We ran PBEsol on Si: silicon with 3 B and 1 Ga added, and 3 Si removed, structure fc3de0 and found that its energy from the start is -0.07 eV. When the (100) surface of CuGaSiSe4 (space group I-4, tetragonal) is calculated with HSE06, with the vacuum from r2SCAN+rVV10, the ionisation energy by HSE06 is 6.58 eV and the electron affinity by HSE06 at the most stable face is 3.89 eV. When ThTe2 (thorium ditelluride) (space group Immm, orthorhombic) (ISPIN = 1) is calculated with r2SCAN+rVV10, the volume is 32 Å³/atom. When CuHgSBr (space group Pbam, orthorhombic) is calculated with the study of doping limits (r2SCAN, against HSE06's band edges), the n-type doping limit below the conduction-band bottom is 0.64 eV and the p-type doping limit above the valence-band top is 0.10 eV.